Computed values

Q: What does r2SCAN+U give for Fr2LiCoF6 (C2/m)?
A: The density-of-states mass of conduction electrons is 20 m_0, the conduction band effective density of states Nc at 300 K is 2.2e+21 per cm³, the gap to the next-higher conduction band in the same spin channel is 0.03 eV, the separation between Ec↑ and Ec↓ is 0.03 eV, the effective mass of holes is 11 m_0 and the hole DOS effective mass is 4.9 m_0.

Q: What does r2SCAN meta-GGA give for YOF (P21/c, #14)?
A: The density-of-states mass of conduction electrons is 0.55 m_0, the conduction band effective density of states Nc at 300 K is 1e+19 per cm³, the energy offset of the second conduction band from the first is 0.43 eV, the effective mass of holes is 2.0 m_0, the hole DOS effective mass is 8.6 m_0 and the valence band effective density of states Nv at 300 K is 6.3e+20 per cm³.

Q: What does r2SCAN+U give for NiRhF6 (P312, #149)?
A: The density-of-states mass of conduction electrons is 15 m_0, the conduction band effective density of states Nc at 300 K is 1.5e+21 per cm³, the gap to the next-higher conduction band in the same spin channel is 2.11 eV, the separation between Ec↑ and Ec↓ is 1.98 eV, the effective mass of holes is 7.2 m_0 and the hole DOS effective mass is 8.1 m_0.

Task: estimate the r2SCAN meta-GGA result for CsNS2O4F2 (P21/c, #14).
Answer: density-of-states mass of conduction electrons 0.61 m_0, conduction band effective density of states Nc at 300 K 1.2e+19 per cm³, energy offset of the second conduction band from the first 0.45 eV, effective mass of holes 33 m_0, hole DOS effective mass 18 m_0 and valence band effective density of states Nv at 300 K 2e+21 per cm³

Q: What does r2SCAN meta-GGA give for KPuO3Cl (P21/m, #11)?
A: The density-of-states mass of conduction electrons is 19 m_0, the conduction band effective density of states Nc at 300 K is 2.1e+21 per cm³, the gap to the next-higher conduction band in the same spin channel is 0.04 eV, the effective mass of holes is 17 m_0, the hole DOS effective mass is 15 m_0 and the valence band effective density of states Nv at 300 K is 1.5e+21 per cm³.

Q: What does r2SCAN meta-GGA give for La3NiAlS7 (P63, #173)?
A: The density-of-states mass of conduction electrons is 6.5 m_0, the conduction band effective density of states Nc at 300 K is 4.2e+20 per cm³, the gap to the next-higher conduction band in the same spin channel is 0.00 eV, the effective mass of holes is 4.3 m_0, the hole DOS effective mass is 10 m_0 and the valence band effective density of states Nv at 300 K is 8.5e+20 per cm³.

Q: What does r2SCAN meta-GGA give for RbBi3O4Cl2 (Amm2, #38)?
A: The density-of-states mass of conduction electrons is 1.1 m_0, the conduction band effective density of states Nc at 300 K is 2.9e+19 per cm³, the energy offset of the second conduction band from the first is 1.01 eV, the effective mass of holes is 3.5 m_0, the hole DOS effective mass is 9.7 m_0 and the valence band effective density of states Nv at 300 K is 7.6e+20 per cm³.

Task: estimate the r2SCAN meta-GGA result for KH4C2PO6 (P21, #4).
Answer: density-of-states mass of conduction electrons 11 m_0, conduction band effective density of states Nc at 300 K 9.7e+20 per cm³, energy offset of the second conduction band from the first 0.00 eV, effective mass of holes 16 m_0, hole DOS effective mass 13 m_0 and valence band effective density of states Nv at 300 K 1.1e+21 per cm³

Q: What does r2SCAN meta-GGA give for BaErAgS3 (C2/m, #12)?
A: The density-of-states mass of conduction electrons is 0.51 m_0, the conduction band effective density of states Nc at 300 K is 9.1e+18 per cm³, the energy offset of the second conduction band from the first is 0.64 eV, the effective mass of holes is 0.75 m_0, the hole DOS effective mass is 1.3 m_0 and the valence band effective density of states Nv at 300 K is 3.5e+19 per cm³.

Q: What does r2SCAN meta-GGA give for La3WO6Cl3 (P63/m, #176)?
A: The density-of-states mass of conduction electrons is 8.4 m_0, the conduction band effective density of states Nc at 300 K is 6.1e+20 per cm³, the energy offset of the second conduction band from the first is 0.00 eV, the effective mass of holes is 2.6 m_0, the hole DOS effective mass is 3.7 m_0 and the valence band effective density of states Nv at 300 K is 1.8e+20 per cm³.

Q: What does r2SCAN meta-GGA give for Li4PaS4 (C2/m, #12)?
A: The density-of-states mass of conduction electrons is 13 m_0, the conduction band effective density of states Nc at 300 K is 1.2e+21 per cm³, the gap to the next-higher conduction band in the same spin channel is 0.19 eV, the hole DOS effective mass is 25 m_0, the valence band effective density of states Nv at 300 K is 3.1e+21 per cm³ and the energy separation to the next valence band of the same spin is 2.19 eV.

Task: estimate the r2SCAN+U result for MgNiAs2O7 (P21/c, #14).
Answer: density-of-states mass of conduction electrons 0.45 m_0, conduction band effective density of states Nc at 300 K 7.7e+18 per cm³, gap to the next-higher conduction band in the same spin channel 0.28 eV, effective mass of holes 17 m_0, hole DOS effective mass 16 m_0 and valence band effective density of states Nv at 300 K 1.5e+21 per cm³